First-principles data

| Compound | Symmetry | Theory | Density of states within about 0.4 eV of the Fermi energy [states/eV per atom] |
|---|---|---|---|
| NbSn3Se8 | P-6m2 | LDA | 0.513 |